Computed values

Task: estimate the r2SCAN meta-GGA result for Ca3La2 (space group R-3m).
Answer: density of states within about 0.2 eV of the Fermi level 1.219 states/eV per atom

Task: estimate the TM result for zinc on the aluminum site (next to 4 Rh and 4 Ru) in Al4RhRu3 (space group P4/mmm) (1 in 16).
Answer: density of states within about 0.4 eV of the Fermi level 0.614 states/eV per atom

Q: What does PET-OMat-S (machine-learned potential) give for Ta3TiCu6Ga2 (space group Cm)?
A: The volume is 14.6 Å³/atom.

Q: What does r2SCAN meta-GGA give for a neutral Si vacancy (site 2 of 3) in Ca2CoPt3Si4 (space group P-4m2) (30-atom cell, from the pure elements)?
A: The formation energy is 1.24 eV.

Task: estimate the DFT-LDA result for a freestanding sheet of BrHIY (space group P-3m1) (2 layers).
Answer: ionization energy 6.36 eV

Q: What does DFT (PBEsol) give for AlCoTi2 (space group R3m) (remark: without LO-TO splitting)?
A: The highest zone-center phonon frequency is 312 cm-1.

Task: estimate the HSE03 result for selenium on the bromine site in Br2Cl2Cs2Pt (space group Pmm2) (1 in 8).
Answer: calculated gap between filled and empty levels 1.108 eV, net spin moment of the cell 1 μB and largest spin moment on one atom 0.410 μB

Task: estimate the HSE06 hybrid DFT result for the (0001) Fe3Pt surface (space group R-3m) (4.3 Å film).
Answer: work function 4.08 eV

Q: What does PBEsol+SOC give for a (001) film of ThN (about 13 Å thick, with Zr for the outermost Th)?
A: The work function is 2.94 eV.

Task: estimate the DFT (PBEsol) result for the (010) AlCoNb surface (space group Pnma) (7.7 Å film).
Answer: calculated band gap 0.00 eV

Experimentally, AlBiO3 (perovskite, R3c) has a density of 8.201 g/cm³ (from unit-cell volume).
Task: estimate the r2SCAN meta-GGA result for AlBiO3 (space group Pcca).
Answer: density 7.064 g/cm³, mean distance to the nearest neighbour 1.854 Å, lattice constant a 5.337 Å, lattice constant b 5.056 Å, lattice constant c 9.894 Å and mean distance from Al to its 4 nearest neighbours 1.778 Å

Task: estimate the N12 result for manganese on the bismuth site in tellurobismuthite (Bi2Te3) (1 in 14).
Answer: net spin moment of the cell 4 μB and largest spin moment on one atom 3.741 μB

Q: What does r2SCAN+D3(BJ)-ATM give for antimony on the selenium site in ordered Mg0.25Zn0.75Se (space group P-43m) (1 in 16)?
A: The substitution energy is 3.12 eV.

Task: estimate the HSE06 hybrid DFT result for cobalt on the iron site (site 2 of 2) in Fe2O6SnTl (space group R3) (1 in 8) (remark: doubtful: the cells may differ in a second way, such as a distortion that only some of them made, so their differences needn't come from the stated change).
Answer: net spin moment of the cell 1.133 μB

Task: estimate the r2SCAN meta-GGA result for a neutral vacant tellurium site (7-fold site) in As2Sc7Te2 (space group Imm2) (33-atom cell, from the pure elements).
Answer: formation energy 3.99 eV

Task: estimate the HSE06 hybrid DFT result for silicon on the germanium site in Cu2GeO3 (space group Cc) (16.7% Si).
Answer: lattice constant a 5.709 Å, lattice constant b 10.54 Å, lattice constant c 5.354 Å, mean distance from the doped site to its 4 nearest neighbours 1.641 Å and change in volume per atom -1.326 %

Task: estimate the DFT (PBEsol) result for the (11-20) BeHgMgS3 surface (space group P3m1) (3.9 Å film).
Answer: surface energy 0.24 J/m2

Q: What does r2SCAN meta-GGA give for a neutral yttrium antisite on the radium site in O6OsRa2Y (space group I4/mmm) (40-atom cell) (remark: not the ground state)?
A: The net spin moment of the cell is 11 μB and the largest spin moment on one atom is 1.498 μB.

Q: What does HSE06 hybrid DFT give for BaMgSe2O8 (space group R-3)?
A: The calculated band gap is 5.96 eV.

Q: What does DFT (PBEsol) give for C2InSiTi4 (space group P-6m2)?
A: The density of states within about 0.2 eV of the Fermi level is 0.382 states/eV per atom, the shear modulus (Hill average) is 114.7 GPa, the Young's modulus (Hill average) is 276.3 GPa, the elastic constant C11 is 309.2 GPa, the elastic constant C12 is 78.71 GPa and the elastic constant C13 is 82.85 GPa.

Q: What does DFT-LDA give for silver on the aluminum site (next to 8 Al and 4 Ti) in Al2Ti (space group I4_1/amd) (1 in 16)?
A: The density of states within about 0.4 eV of the Fermi level is 0.475 states/eV per atom.

Q: What does SCAN give for the (010) BiO4Ta surface (space group Cm) (7.9 Å film)?
A: The electron affinity is 3.43 eV.

Q: What does r2SCAN meta-GGA give for Al4Cu2W3 (space group C2/m)?
A: The volume is 14.3 Å³/atom.

Task: estimate the HSE06 hybrid DFT result for a neutral vacant oxygen site (site 10 of 10) in ordered Ta0.5Nb1.5O5 (space group P1) (28-atom cell).
Answer: calculated widest gap near the Fermi level 2.171 eV and calculated gap between filled and empty levels 1.215 eV